First-principles data

formula, symmetry, case, method, remark, substitution energy [eV]
barium gold zinc phosphide Ba3Au2Zn2P4, P-3m1, "Hg_Zn center, site fraction 1/8", WC, doubtful: it includes the strain energy of another functional's geometry, 0.19